Computed values

gaseous Mo(tBu)Cl5, name: (tert-butyl)pentachloromolybdenum
functional: r2SCAN-D4//ωB97X-D3(BJ)
remark: not checked against measurements; the neutral has a lower form
vertical ionisation energy (VIE): 8.83 eV
adiabatic ionization energy (rearranged cation): 6.40 eV
EA (vertical): 3.43 eV

C15 Al2Ca (Fd-3m)
functional: RPBE
remark: not checked against measurements
λe-ph: 0.351
transport lambda from the Eliashberg transport spectral function, 2∫α²_trF(ω)/ω dω: 0.341
ω_log: 23.0 meV

adsorbate-free Si(001)-(2x1), band of the rock of SiH2 bonded to C and Si (mixed with the motion of the slab's own bonds; one mode per cell) at the reacting site after the step SiH3CH3(g) → SiH2CH3* + H* (at the two atoms of one dimer (bare Si and bare Si)), lateral cell size 2.4 nm²
functional: PBEsol
remark: the product may have lower forms
harmonic frequency: 428 1/cm

wurtzite CdSe (P63mc), Cl on Se's site, in the growth that favours it most, with chemical potentials relative to the elements of -2.14 eV for Cl and -1.45 eV for Se
functional: r2SCAN+rVV10 with HSE06 band edges + a hydrogenic model with r2SCAN's band mass
remark: not checked against measurements
E_form at the VBM (q = 0): 0.61 eV

amorphous In-Ga-Zn oxide (In:Ga:Zn = 5:1:3), O atom (bonded to 3 In and 1 Zn; 3.19 Å from the defect) at an O vacancy holding one H (charge +1; as H on metal; the missing O was bonded to 3 In and 1 Zn; nearest metals Zn at 1.6 Å, In at 2.1 Å, In at 2.6 Å, Zn at 3.0 Å and In at 3.0 Å)
functional: LAK on r2SCAN geometries
remark: such values missed their lab check; a learned potential made the glass
C_Q(¹⁷O): 1.76 MHz

(NH₂ + H)/AlN(101̄0) at full coverage (one NH₂ atop each surface Al, one H atop each surface N), band of the scissor of NH2 bonded to Al (one mode per cell) at the reacting site after the step N-H* + Hf(NEtMe)4 → N-Hf(NEtMe)3* + HNEtMe, lateral cell size 0.9 nm²
functional: rev-vdW-DF2
remark: the product may have lower forms
harmonic frequency: 1520 1/cm

gaseous Ni(OH)(Me-amd), name: (N,N'-dimethylacetamidinato)(hydroxo)nickel
functional: r2SCAN-D4//ωB97X-D3(BJ)
remark: not checked against measurements
vertical ionisation energy (VIE): 7.43 eV

gas-phase reaction PH2(NHMe) → PH2 + NHMe
functional: a collision-limit estimate on r2SCAN-D4//PBE0-D3(BJ)
remark: not checked against measurements
common logarithm of an upper bound on the high-pressure-limit rate constant in s⁻¹ at 200 °C: -11.6
common logarithm of an upper bound on the high-pressure-limit rate constant in s⁻¹ at 300 °C: -6.4
common logarithm of an upper bound on the high-pressure-limit rate constant in s⁻¹ at 400 °C: -2.7

4-layer stack of H-MoTe2 in AbA CaC BcB CbC stacking, site order: bottom to top, uppercase = anion
functional: LDA
remark: not checked against measurements
vdW gap d_vdW between layers 1 and 2 from the bottom (atomic plane to atomic plane): 3.334 angstrom
vdW gap d_vdW between layers 2 and 3 from the bottom (atomic plane to atomic plane): 3.343 angstrom
vdW gap d_vdW between layers 3 and 4 from the bottom (atomic plane to atomic plane): 3.284 angstrom

non-crystalline In-Ga oxide of metal composition In:Ga = 1:1, O atom (bonded to 2 In and 1 Ga; 3.51 Å from the defect) at an O vacancy (charge +2; the missing O was bonded to 2 In and 1 Ga; nearest metals In at 2.2 Å, In at 2.4 Å, Ga at 2.8 Å, Ga at 3.1 Å and Ga at 3.4 Å)
functional: LAK on r2SCAN geometries
remark: such values missed their lab check; a learned potential made the glass; includes a lasting rearrangement of the glass
C_Q(¹⁷O): 5.35 MHz

aqueous cleavage of the Si-H bond of Si(SiH3)3-H (a cluster model of silicon) by OH⁻ with N(CH3)4⁺, associative reaction path, 1 M etchant as a preformed complex, 3 added explicit waters
functional: ωB97M-V/SMD//B3LYP-D4
remark: this method missed its lab check
Gibbs free energy of association of the separated reactants into the reactant complex at 25 °C: 25.2 kJ/mol
G(TS1) − G(separated reactants) for Si–O formation at 25 °C: 48.5 kJ/mol
Gibbs free energy of the first intermediate (adduct) relative to the separated reactants at 25 °C: 26.9 kJ/mol
ΔG(separated reactants → Int2) at 25 °C, with the bond cleaved and a new substituent on the central atom: 70.8 kJ/mol
Gibbs energy ΔG of transition state 3 (involving 2 hydrogen transfers) at 25 °C referenced to the reactants at infinite separation: 74.9 kJ/mol
G(product complex) − G(separated reactants) at 25 °C: -58.2 kJ/mol

reaction hfac* + O* → CF3C(O)CC(CF3)O* + OH* on Rh(111), hfac: hexafluoroacetylacetonate
functional: optB88-vdW//rev-vdW-DF2
remark: not checked against measurements
reaction energy with each species adsorbed separately: 0.48 eV

reaction Mo(Cp)* + H* → Mo* + CpH* on Mo(111)
functional: harmonic transition-state theory on RPBE//rev-vdW-DF2
remark: only an estimate, as no saddle converged
log10 of the site-normalized forward rate constant in s⁻¹ at unit coverages, 200 °C: -13.8
log10 of the site-normalized forward rate constant in s⁻¹ at unit coverages, 300 °C: -9.2
log10 of the site-normalized forward rate constant in s⁻¹ at unit coverages, 400 °C: -6.0
300 °C reverse rate constant per site at unit coverages, log10(k/s⁻¹): 5.4

gas-phase abstraction from SiH₃N(CH₃)₂ by atomic chlorine to form SiH₂N(CH₃)₂ and HCl
functional: ωB97X-D3(BJ)
reaction entropy change ΔS at 298 K and a pressure of 1 bar: 21.9 J/(mol K)
ZPE contribution to the enthalpy of reaction: -7.1 kJ/mol

hydroxylated α-Al2O3(0001), with 15.3 bridging OH per nm², band of the O-H stretch of OH bonded to two Al (one mode per cell) at the reacting site before the step O-H* + O-MoF5* → (O)2MoF4* + HF (earlier: MoF6 binds at O-H and loses F as HF), 1.4 nm² cell
functional: rev-vdW-DF2
remark: such values missed their lab check in r2SCAN+rVV10
harmonic frequency: 3725 1/cm

isolated neutral Si–Bi atom pair, lowest-lying state found, classical elastic scattering, repulsive part of the interaction, vs. relative kinetic energy
functional: scalar-relativistic Hartree-Fock
remark: not checked against measurements
momentum transfer cross-section σmt at a collision energy of 100 eV: 4.43 Å²
momentum transfer cross-section σmt at a collision energy of 300 eV: 2.68 Å²
momentum transfer cross-section σmt at a collision energy of 1000 eV: 1.42 Å²
momentum transfer cross-section σmt at a collision energy of 3000 eV: 0.708 Å²

Al3 V1 (I4/mmm), antisite vanadium on the aluminum sublattice, site with mult. 2, site symm. 4/mmm, Al3Ti-type (D0_22) structure
functional: r2SCAN + dilute-defect thermodynamics with r2SCAN vibrations
remark: not checked against measurements; uses lower magnetic states in which it wasn't relaxed
log10 of the equilibrium defect concentration per lattice site at 400 °C in the stoichiometric crystal: -9.8
log10 of the equilibrium defect concentration per lattice site at 400 °C with 0.2 at.% excess Al: -19.3
log10 of the equilibrium defect concentration per lattice site at 400 °C with 0.2 at.% excess V: -2.7

a-Si₂N₂O surface with 1.7 NH₂ nm⁻², 3.4 OH nm⁻² and 3.4 NH nm⁻², GeH4 adsorbed, at a gas pressure of 10 Pa, in a 1.18 nm² simulation cell
functional: transition-state theory on rev-vdW-DF2//r2SCAN+rVV10
remark: not checked against measurements; one patch of a glass that a learned potential made; the slab has a lower form
log10(θ) at adsorption-desorption equilibrium for the intact molecule, 250 °C, reactions ignored: -8.6

bare monoclinic HfO2(001), ordered monolayer of the carboxylic acid C19H38O2 (R-COOH → RCOO* + H*, R = octadecyl, H* on a surface anion), 2.53 molecules per nm², 2 per cell
functional: optB88-vdW on rev-vdW-DF2 geometries
remark: this kind of calculation missed its lab check; such changes were mostly too negative; includes a rearrangement of the surface
work function shift ΔΦ on coating (vacuum-level step, excluding band bending): -1.57 eV

gas-phase reaction Ta(OMe)5 + NH3 → Ta(NH2)(OMe)4 + MeOH
functional: r2SCAN-D4//PBE0-D3(BJ)
remark: not checked against measurements; the saddle lies below the separated products; the barrier from the reactants' complex may be much higher
ΔH^‡ at 298 K for one step, referenced to isolated reactants: 6.1 kJ/mol

gas-phase reaction TiCp2(NH2)2 → TiCp2(NH2) + NH2
functional: ωB97M(2)//PBE0-D3(BJ)
remark: not checked against measurements
bond dissociation energy at 298 K (as an enthalpy): 236.9 kJ/mol

single Ti-for-Cu substitution in the uppermost atomic plane of Cu(100)
functional: r2SCAN+rVV10 on rescaled rev-vdW-DF2 geometries
remark: the same calculation in rev-vdW-DF2 missed its lab check on pure metals; magnetic, but relaxed without spin
substitutional formation energy E_form (Ti supplied by solid titanium, Cu removed to solid copper): 0.60 eV
impurity segregation energy, E(this site) − E(same site type 5.4 Å deep): 0.43 eV

H₂S on fluorinated monoclinic ZrO₂(1̄11) with 18.0 F/nm², not dissociated, surface concentration 0.75E14 cm-2
functional: RPBE-D3//r2SCAN+rVV10
remark: not checked against measurements; the surface is metastable, as it has a lower form; a bond of the surface opens
energy of adsorption, negative when adsorption is favorable: -0.41 eV

isolated neutral F–Cs atom pair, zero of energy at infinitely separated atoms, lowest electronic state obtained
functional: scalar-relativistic CCSD(T)
remark: not checked against measurements
E_int at R = 1.8 Å: -2.713 eV
E_int at R = 2 Å: -4.424 eV

β-Ga₂O₃, hydrogen interstitial defect paired with gallium-site lithium (Hᵢ–Li_Ga), charge +1, at a 4-fold site of Ga, Cs symmetry, local vibrational mode: the 2nd highest of 2 found about its light atoms, a bend or wag of H across its bond to O
functional: r2SCAN
remark: further local modes may be missing
proportion of the vibrational mode's kinetic energy localised on the hydrogen of the defect: 0.89
mode KE fraction on one nearby Li: 0.04

amorphous In-Ga-Zn oxide (In:Ga:Zn = 1:3:6), O atom (bonded to 2 Ga and 1 Zn; 3.81 Å from the defect) at an O vacancy holding one H (charge -1; as H on metal; the missing O was bonded to 2 Ga and 2 Zn; nearest metals Ga at 1.3 Å, Zn at 1.8 Å, Zn at 2.0 Å, Zn at 3.1 Å and Ga at 3.6 Å)
functional: r2SCAN
remark: such values missed their lab check; a learned potential made the glass; metals trap two of the electrons, and in HSE06 such forms are almost never as stable as charge +1; includes a lasting rearrangement of the glass
C_Q(¹⁷O): 4.37 MHz
quadrupolar asymmetry parameter ηQ: 0.84

isolated neutral Rb–Pt atom pair, lowest-energy state found, separate α and β spatial orbitals
functional: scalar-relativistic r2SCAN
Nα − Nβ at R = 0.8 Å: 1
Nα − Nβ at R = 0.9 Å: 1
Nα − Nβ at R = 1 Å: 1
Nα − Nβ at R = 1.1 Å: 1
Nα − Nβ at R = 1.2 Å: 1
Nα − Nβ at R = 1.3 Å: 1

transformation of Si(OH)₃(OAl(OH)₂(H₂O)) into Si(OH)₄ and AlBr(OH)₂(H₂O) by reaction with HBr under aqueous conditions, undissociated solutes at 1 mol L⁻¹ in pure water, no explicit solvent molecules
functional: r2SCAN-D4/SMD//B3LYP-D4
remark: checked against only a few measurements
change in Gibbs energy on reaction at 25 °C: -18.3 kJ/mol

O2 Ta1 (I4₁/a)
functional: optB88-vdW//rev-vdW-DF2
remark: not checked against measurements
Gf at 200 °C vs. solid Ta and O₂ gas at 1 bar (harmonic): -2.550 eV atom⁻¹
Gf at 300 °C vs. solid Ta and O₂ gas at 1 bar (harmonic): -2.489 eV atom⁻¹
Gf at 400 °C vs. solid Ta and O₂ gas at 1 bar (harmonic): -2.428 eV atom⁻¹

bare (100) face of TiN, reaction CF3C2H4SH → C3H4F3S* + H* (by S-H scission, on the surface's metal atoms), at a gas pressure of 10 Pa, in a 1.16 nm² simulation cell
functional: transition-state theory on optB88-vdW//r2SCAN+rVV10
remark: r2SCAN+rVV10 missed its lab check on sticking probabilities; a structure isn't fully relaxed
Arrhenius parameter Ea for the rate constant from the adsorbed state at 250 °C: 0.46 eV
decadic logarithm of the rate coefficient in s⁻¹ for reaction out of the adsorbed state at 250 °C: 8.7
common logarithm of the rate coefficient for the reverse process (per second) at 250 °C: 5.7
log10 of the reaction probability at 250 °C: -0.7

gas-phase dissociative electron attachment e⁻ + Ru(chd)(CO)2 → Ru(chd)(CO)⁻ + CO, chd: 1,3-cyclohexadiene
functional: r2SCAN-D4//ωB97X-D3(BJ)
remark: not checked against measurements
thermochemical reaction threshold ΔE(0 K): 1.29 eV

N₂ adsorbed on the hydrogen-terminated Si₀.₅Ge₀.₅(100) surface with a (2×1) dimer reconstruction and a single H on each dimer atom, not dissociated, surface concentration 0.82E14 cm-2
functional: r2SCAN+rVV10
remark: not checked against measurements; one random arrangement of the alloy
energy of adsorption, negative when adsorption is favorable: -0.12 eV